Compound, System, Method, Remark, Result
non-crystalline Ga-Zn oxide of metal composition Ga:Zn = 1:5, "Zn atom (with a share of the trapped electrons; neighbours O at 2.01, 2.07 and 2.16 Å; nearest metal Zn at 2.44 Å; 1.72 Å from the defect) at an O vacancy (charge 0; the missing O was bonded to 4 Zn; nearest metals Zn at 1.5 Å, Zn at 1.7 Å, Zn at 2.4 Å, Zn at 2.9 Å and Zn at 3.0 Å)", DFT-r2SCAN, such values missed their lab check; a learned potential made the glass; includes a lasting rearrangement of the glass, ⁶⁷Zn quadrupole coupling C_Q (eQV_zz/h) 16.8 MHz; EFG tensor asymmetry 0.79
4H-SiC (P63mc) with V on 1.56% of the Si sites (7.6×10²⁰ cm⁻³), "periodic array of neutral dopants, site beside 4 C (quasi-cubic), at the undoped r2SCAN lattice, site symmetry m, no spin-orbit coupling", DFT-r2SCAN, "not checked against measurements; another form is close in energy, and other methods may prefer it", theoretical mean energy of the second-lowest majority-spin V d level in the gap above the valence band edge 1.78 eV; theoretical bottom of the second-lowest majority-spin V d level in the gap (above the valence band edge) 1.74 eV; theoretical top of the second-lowest majority-spin V d level in the gap (above the valence band edge) 1.81 eV; filling of the second-lowest spin-majority V d state in the bandgap 0.0 %; share on V of the second-lowest majority-spin V d level in the gap 84 %
reaction CH2C(CH2)NC* → CH2CCH2* + CN* on Ni-terminated δ-Ni2Si(100) (axes b < a < c) precovered with 8.6 SiCl per nm², 1.05 nm² cell, harmonic transition-state theory on RPBE//rev-vdW-DF2, "the layer has a lower arrangement that the search missed; the layer rearranges into a higher form than its reference, and a lower one may exist", log10 k_fwd (s⁻¹) at 200 °C -14.5; log10 k_fwd (s⁻¹) at 300 °C -10.1; log10 k_fwd (s⁻¹) at 400 °C -6.9
Ir(hfac)(CO)₂* → Ir(CF₃C(O)CC(CF₃)O)(CO)₂* + H* on Ir(111) with 11.2 Al atoms nm⁻² preadsorbed, "1.61 nm² cell, hfac: hexafluoroacetylacetonate", optB88-vdW//rev-vdW-DF2, "the same calculation in rev-vdW-DF2 missed its lab check on clean surfaces' barriers; the surface itself rearranges; it may split as it lands; the layer rearranges into a higher form than its reference, and a lower one may exist; the search may have missed a lower arrangement of the layer; only an estimate, as no saddle converged; further bonds break past the saddle", "forward barrier E_a,fwd, referenced to the adsorbed reactant 2.35 eV"